crystal; symmetry; system; theory; near-Fermi-level density of states (DOS, window half-width ≈ 0.2 eV) [states/eV per atom]
(001)-oriented Sn3AsTe2 surface; C2/m; 19.7 Å thick; r²SCAN+rVV10; 0.391